CuB6Se2 (space group C2/c) by DFT (r2SCAN) -> ρ 4.22 g/cc, formation energy with respect to competing phases 10 meV atom⁻¹, E_coh 5.33 eV per atom
Ag5Au5Ga2Al33N35 (space group P3m1), wavelength: 555, thickness: 200 by DFT (r2SCAN) -> minimum principal-axis plasma energy ħω_p,min 0.00 eV, Ep,mid/Ep,max of the three principal plasma energies 1, reflectance at 555 nm 4 %, plasmonic FOM (−Re ε/Im ε) at 555 nm 0.00, perceptual lightness L* 30, a* value 26
Sn3As3P (space group I213), temperature: 900, bands: hse06, carriers: holes, doping: 19 by r²SCAN's bands fitted to HSE06's (with spin-orbit coupling) -> band gap used in the calculation (HSE06 with spin-orbit coupling) 1.18 eV
TlNbO2F2 (space group Cm) by r²SCAN+rVV10 -> total magnetic moment per atom 0.00 Bohr magnetons per atom
Ba8CuZnGa2N8(210) surface (space group Pmmm) by r²SCAN+rVV10 -> ionization potential 2.22 eV
MgScS2 (space group Fd-3m) by r²SCAN+rVV10 -> ρ 3.17 g/cc, formation energy with respect to competing phases 97 meV atom⁻¹, E_coh 4.87 eV per atom, density of states at the Fermi level 0.43 per eV per atom
SmBiV2W2O12 (space group Pc) by r²SCAN+U -> ρ 7.76 g/cc, formation energy with respect to competing phases 0 meV atom⁻¹
Mg2PdCuSnSb (space group R3m) by r²SCAN+rVV10 -> elastic shear modulus 37 GPa, elastic modulus (E) 97 GPa
LaBi6Se2 (space group P-3m1) by r²SCAN+rVV10 -> V/N 33.8 Å^3/atom
rocksalt magnesium selenide (space group Fm-3m) by DD-r²SCANH with spin-orbit coupling -> Eg^dir − Eg (DD-r2SCANH) 0.98 eV
zincblende boron phosphide (space group F-43m) by r²SCAN+rVV10 -> total magnetic moment per atom 0.00 Bohr magnetons per atom
K2Mg3Te4 (space group Pm) by r²SCAN+rVV10 -> V/N 34.2 Å^3/atom
α-lead orthovanadate by r²SCAN+U -> K0 38 GPa
SrCuB3As (space group I4/mmm) by DFT (r2SCAN) -> ρ 5.24 g/cc, formation energy with respect to competing phases 32 meV atom⁻¹, E_coh 5.06 eV per atom, density of states at the Fermi level 0.12 per eV per atom
Tl3MnO4 (space group P63) by r²SCAN+U -> elastic shear modulus 8 GPa, elastic modulus (E) 19 GPa
NaGaSnP2 (space group P63mc) by hybrid DFT (HSE06) -> calculated minimum direct band gap 1.78 eV